Computed values

formula	system	theory	remark	result
α-cristobalite SiO2(101) with 4.9 single silanols per nm²	band of the antisymmetric Si-O stretch of O bonded to two Si (one mode per cell) at the reacting site before the step O-SiMe3* + ZrCl4 → O-ZrCl3* + SiMe3Cl (earlier: SiMe3(NMe2) binds at O-H and loses NMe2 as HNMe2), 1.6 nm² cell	r²SCAN+rVV10	such values missed their lab check in r2SCAN+rVV10	harm. freq. 1085 cm^-1; harmonic frequency with H replaced by D 1085 cm^-1
interstitial hydrogen in amorphous InGaZnO4	sample #1, 168 atoms	HSE06 + transition-state theory with r²SCAN prefactors	a learned potential made the glass; the activation energy is too high, to judge by measurements	log10 of the defect diffusivity in cm²/s, charge +1, 100 °C -17.7; log10 of the defect diffusivity in cm²/s, charge +1, 200 °C -14.1